{"compound": "H_i near the m-ZrO2(001)/a-SiO2 interface", "system": "0.1 Å into the amorphous SiO2 from interface 1, bonded to 1 O at charge +1, bonded to 1 Si + 1 Zr at charge -1", "method": "r²SCAN", "remark": "one site in one model; the same calculation in HSE06 missed its lab check", "trap energy above the monoclinic ZrO2 valence band, +1/-1 transition [eV]": 3.69}